[r2SCAN+rVV10 shifted to the HSE06 gap] Ge(SH)2S in Imm2, #44: computed onset–gap separation (E_onset − E_gap) = 0.40 eV, photon energy hν at the 10 per micron onset of direct absorption = 4.86 eV, optical absorption coefficient for vertical transitions at a wavelength of 589 nm = 0.00 per μm, ideal solar cell efficiency for a 0.5 μm thick absorber with direct absorption only = 7.1 %
[r2SCAN+rVV10 shifted to the HSE06 gap] potassium terbium erbium selenide (K2TbErSe4) in P2/m, #10 (remark: 4f levels left out): computed onset–gap separation (E_onset − E_gap) = 0.80 eV, photon energy hν at the 10 per micron onset of direct absorption = 3.60 eV, optical absorption coefficient for vertical transitions at a wavelength of 589 nm = 0.00 per μm, ideal solar cell efficiency for a 0.5 μm thick absorber with direct absorption only = 1.2 %